Simulation summary

tetragonal KTlH$_2$F$_4$ [I422] by HSE06 => calculated minimum direct band gap 6.48 eV, calculated E$_g$^SOC 5.47 eV, calculated min. direct gap (incl. SOC) 5.80 eV
yttrium hafnate pyrochlore by GW (G₀W₀@r2SCAN) => calculated minimum direct band gap 5.40 eV, QP weight at the VBM 0.78, quasiparticle residue at the bottom of the conduction band 0.83, calculated E$_g$^SOC 5.33 eV, calculated min. direct gap (incl. SOC) 5.33 eV
monoclinic Na$_3$MnSiO$_7$C [P2$_1$/m] by HSE06 => calculated minimum direct band gap 3.52 eV
triclinic Nd$_2$CoS$_2$O$_{14}$Te$_2$ [P$\bar{1}$] by HSE06 (remark: 4f levels left out) => calculated minimum direct band gap 4.74 eV, calculated E$_g$^SOC 4.64 eV
rhombohedral CeK$_3$Cl$_6$ [R$\bar{3}$] by HSE06 => calculated minimum direct band gap 4.87 eV
rhombohedral CrFe$_3$Zn$_2$O$_8$ [R$\bar{3}$m] by HSE06 => calculated minimum direct band gap 3.06 eV
monoclinic TiPN$_3$ [C2/c] by r²SCAN => calculated minimum direct band gap 1.24 eV
monoclinic Au$_2$Cs$_3$Br$_{11}$ [P2$_1$/c] by HSE06 => calculated minimum direct band gap 2.23 eV, calculated E$_g$^SOC 2.10 eV, calculated min. direct gap (incl. SOC) 2.18 eV